First-principles data

Crystal; Symmetry; Theory; Bare Drude plasma energy [eV]; Smallest eigenvalue of the unscreened plasma frequency tensor [eV]; First (lowest) plasmon energy [eV]; Plasmonic quality factor −ε1/ε2 at 633 nm; Absorptance averaged over the solar spectrum in the opaque limit [%]; Light transmittance τv of a 10 nm layer [%]
Ni-Ru-Zn-Al compound NiRuZnAl; Pmmm, orthorhombic; DFT-r2SCAN; 4.97; 4.00; 19.40; 0.04; 42; 24
ZnAl; R-3m; DFT-r2SCAN; 11.30; 11.16; 14.82; 0.74; 14; 9